DFT results

According to PBEsol on HSE06 geometries, Ir at an interstitial site (Ir(i)) in cubic GaAs (charge +2, spin 1/2, about Cs symmetry, nucleus: As with 1 Ir at 2.42 Å and 3 Ga at 2.47 to 2.51 Å, 2.42 Å from the atom with the most spin, mean of 2 alike) has a CQ(⁷⁵As) of 43.7 MHz and a Voronoi spin population of the atom of 0.048 electrons.